DFT results

formula & space group & functional & remark & magnetization M [Bohr magnetons per atom] \\
\hline
Zr6MnRu3Al2O2 & R-3m & DFT-PBEsol & the magnetic order is undecided & 0.08 \\
RuPtP4 & P21 & r2SCAN+rVV10 & - & 0.00 \\
CoTe₂ & No. 164 & r2SCAN+D4 & - & 0.00 \\
NiP₂Se₇ & No. 15 & r2SCAN+rVV10 & - & 0.00 \\
InMoN2 & C2/m & DFT-r2SCAN & - & 0.00 \\
AlB2-type B₂Nb & No. 191 & DFT-r2SCAN & - & 0.00 \\
Ca2Sc2O5 & Pnnm & DFT-r2SCAN & - & 0.00 \\
Ni₄TaV & No. 123 & DFT-r2SCAN & the magnetic order is undecided & 0.00 \\
Mn2FeGeO6 & Pna21 & r2SCAN+U & - & 0.00 \\
AuO₆Sb₂ & No. 2 & r2SCAN+rVV10 & - & 0.00 \\
Mg₃O₂S & No. 25 & r2SCAN+rVV10 & - & 0.00 \\
B₄CdHf₃ & No. 166 & DFT-r2SCAN & - & 0.00 \\